Calculated properties

rhombohedral BaPdCuGa (space group R3m), (0001)-plane biaxial strain: +3%, cell clamped out of plane by PET-OMAD-S (machine-learned potential) → wavenumber of the lowest-lying optical phonon at the Brillouin zone centre (negative if imaginary) 42.04 cm⁻¹
monoclinic MoO2Br2 (molybdenum dioxydibromide) (space group Cc) by rVV10 → calculated smallest direct gap 1.098 eV
hexagonal ZrGa2 (space group P6/mmm) by CHGNet 0.3.0 (machine-learned potential) (remark: doubtful: it relaxed to a cell whose proportions differ from the given one's by over 8%) → wavenumber of the lowest-lying optical phonon at the Brillouin zone centre (negative if imaginary) 39.71 cm⁻¹
trigonal CsYHgF6 (space group P312), +1% axial strain in the [0001] direction by r²SCAN → ⟨ε⊥⟩ -0.202 %
cubic Li2AuI (space group Fm-3m) by HSE → formation enthalpy -0.58 eV per atom
ZrAu2Al (space group Fm-3m) by MS-PBEl → electronic DOS in a window of about ±0.2 eV centered on the Fermi energy 0.322 states/eV per atom, mean Fermi speed 7.458 10⁵ m/s
Cu2Tl2STe3 (space group C2) by GGA-PBEsol → electronic DOS in a window of about ±0.2 eV centered on the Fermi energy 0.127 states/eV per atom
tetragonal SrMgPt2Sn (space group I-4m2) by optB88-vdW → formation enthalpy -0.88 eV per atom
tetragonal ordered Sr0.25Ca0.75S (space group P4/mmm), +1.5% axial strain in the [110] direction by PET-OMat-S (machine-learned potential) (remark: without LO-TO splitting) → top zone-centre optical mode 282 cm⁻¹
rhombohedral SrAu4P2 (space group R-3m) by DFT-LDA → formation enthalpy -0.31 eV per atom
tetragonal Ba2CaAl (space group P4mm), keeping the Sr2CaAl lattice by GGA-PBEsol → electron-phonon resistivity at 300 K 102.9 μΩ·cm
rhombohedral InGa3P3Sb (space group R3m), biaxial ε∥ = +1%, (0001) plane by SevenNet-0 (machine-learned potential) → wavenumber of the lowest-lying optical phonon at the Brillouin zone centre (negative if imaginary) 37.28 cm⁻¹